| Compound | Space group | Theory | Remark | Result |
|---|---|---|---|---|
| F8Ni5O | #2 | r²SCAN+U | - | largest atom-resolved magnetic moment 1.75 μ_B; saturation magnetic polarisation Js 0.00 T; ferromagnetic stabilization energy relative to the lowest competing magnetic order -16.2 meV per magnetic atom |
| Ag24O32RuSb7 | #5 | DFT-r2SCAN | the magnetic order is undecided | largest atom-resolved magnetic moment 1.44 μ_B; saturation magnetic polarisation Js 0.04 T; ferromagnetic stabilization energy relative to the lowest competing magnetic order 0.0 meV per magnetic atom |
| Mn4OsPd27 | #221 | DFT-r2SCAN | the magnetic order is undecided | largest atom-resolved magnetic moment 4.27 μ_B; saturation magnetic polarisation Js 0.02 T; absolute spin polarisation at the Fermi level 1 %; ferromagnetic stabilization energy relative to the lowest competing magnetic order -10 meV per magnetic atom |
| Cu2Ni3 | #12 | DFT-r2SCAN | the magnetic order is undecided | largest atom-resolved magnetic moment 0.79 μ_B; saturation magnetic polarisation Js 0.00 T; absolute spin polarisation at the Fermi level 0.00 %; ferromagnetic stabilization energy relative to the lowest competing magnetic order -2 meV per magnetic atom |
| B2CrO6Zn | #148 | r²SCAN+rVV10 | - | largest atom-resolved magnetic moment 1.77 μ_B; saturation magnetic polarisation Js 0.27 T; ferromagnetic stabilization energy relative to the lowest competing magnetic order 11 meV per magnetic atom |
| S9V5 | #8 | DFT-r2SCAN | the magnetic order is undecided | largest atom-resolved magnetic moment 1.73 μ_B; saturation magnetic polarisation Js 0.09 T; absolute spin polarisation at the Fermi level 53 %; ferromagnetic stabilization energy relative to the lowest competing magnetic order -6 meV per magnetic atom |
| Mn3S4V | #166 | r²SCAN+rVV10 | - | largest atom-resolved magnetic moment 4.27 μ_B; saturation magnetic polarisation Js 0.00 T; ferromagnetic stabilization energy relative to the lowest competing magnetic order -119 meV per magnetic atom |
| Ni3O8 | #148 | DFT-r2SCAN | - | largest atom-resolved magnetic moment 1.39 μ_B; saturation magnetic polarisation Js 0.13 T; absolute spin polarisation at the Fermi level 38 %; ferromagnetic stabilization energy relative to the lowest competing magnetic order -20 meV per magnetic atom |